orthorhombic CaAgSn2 (Cmcm)
functional: DFT (r2SCAN)
mean Bader basin volume V_Bader of Ca: 15.3 Å3
mean Bader basin volume V_Bader of Ag: 23.7 Å3
mean Bader basin volume V_Bader of Sn: 30.6 Å3